First-principles data

otherwise H-terminated Si(110), band of the bend of SiH bonded to three Si (4 modes per cell) at the reacting site before the step Si2H5* → SiH* + SiH4(g) (at two bonded surface atoms (Si-Si2H5 and Si-H)), 1.3 nm² cell / PBEsol (remark: not checked against measurements) / IR intensity per cell with the field normal to the surface: 1.5 km/mol
amorphous SiO₂ surface with 4.1 OH groups per nm², band of the rock of CH3 bonded to N (the 3rd highest in wavenumber of 4 such; one mode per cell) at the reacting site after the step O-H* + O-Hf(C5H5)(NMe2)2* → (O)2Hf(C5H5)(NMe2)* + HNMe2 (earlier: HfCp(NMe2)3 binds at O-H and loses NMe2 as HNMe2), 1.5 nm² cell / r2SCAN+rVV10 (remark: not checked against measurements; one small patch, and a learned potential made the glass; the product may have lower forms) / IR intensity per cell with the field normal to the surface: 0.1 km/mol